DFT results

With SOGGA, we obtain for a neutral In self-interstitial in In2Sb2SeTe5 [Cm] (30-atom host supercell) a near-Fermi-level density of states (DOS, window half-width ≈ 0.4 eV) of 0.314 states/eV per atom.

Calculations on Au2ErSn [I4/mmm] with r2SCAN yield a near-Fermi-level density of states (DOS, window half-width ≈ 0.4 eV) of 0.881 states/eV per atom, a spin polarisation near the Fermi level of -64.62 % and a largest on-site spin moment of 2.783 μ_B.

Calculations on a Sc substitutional on Nb in 1T-NbSe2 (11.1% Sc substitution) with TM yield a near-Fermi-level density of states (DOS, window half-width ≈ 0.4 eV) of 0.523 states/eV per atom.

With PBEsol, we obtain for a Co substitutional on Pt (site 1 of 3) in GaPt4Sr2Zn3 [C222] (1-in-12 replacement) a near-Fermi-level density of states (DOS, window half-width ≈ 0.4 eV) of 0.420 states/eV per atom.

Calculations on a neutral Ba monovacancy in BaPPd2Sb [I4/mmm] (30-atom host supercell) with BLYP yield a near-Fermi-level density of states (DOS, window half-width ≈ 0.4 eV) of 0.461 states/eV per atom.

Calculations on Al substituting for Ga (10-fold site) in BaZn2Ga6 [P4/mmm] (1 in 24) with LDA (remark: doubtful) yield a near-Fermi-level density of states (DOS, window half-width ≈ 0.4 eV) of 0.338 states/eV per atom.

With r2SCAN+SOC, we obtain for Pt substituting for Au in NbAu2 [P6/mmm] (3.12% Pt) (remark: doubtful: the cells may differ in a second way, such as a distortion that only some of them made, so their differences needn't come from the stated change) a near-Fermi-level density of states (DOS, window half-width ≈ 0.4 eV) of 0.335 states/eV per atom.

With vdW-DF-cx, we obtain for Ni5SiTi [P4/mmm] a near-Fermi-level density of states (DOS, window half-width ≈ 0.4 eV) of 0.405 states/eV per atom.